Simulation summary

hexagonal YbKSe$_{2}$ in #194 / HSE06 (remark: 4f levels left out) / calculated E$_{g}$: 2.88 eV
Sn6NO in R-3, on the lattice of V6NO / r2SCAN / B$_{0}$: 759 GPa
ε1-Cu3Ge in Pmmn, +2% biaxial strain in the (001) plane / r2SCAN / electronic density of states near the Fermi level (within about 0.2 eV): 0.253 states/eV per atom / strain energy: 4.920 meV per atom / ⟨σ$_{∥}$⟩ (tension positive): 3.420 GPa
Rh6CoNiAl8 in I4/mmm / AM05 / electronic density of states near the Fermi level (within about 0.4 eV): 0.382 states/eV per atom
orthorhombic MnSO$_{4}$ in #63, strained +1.5% in shear between [010] and [100] / mBJ / calculated E$_{g}$: 4.03 eV
CsCl-type SrTe, 1 GPa / TPSS / CBM effective mass: 0.36 mₑ
rhombohedral Sb$_{2}$B$_{3}$N$_{3}$P$_{2}$ in #160 / vdW-DF-C09 (remark: doubtful: it includes the strain energy of another functional's geometry) / E$_{f}$: -0.01 eV/atom
monoclinic SrMnCl4 in P2/m, #10, fixed CaMnCl4 cell / HSE06 / calculated E$_{g}$: 4.73 eV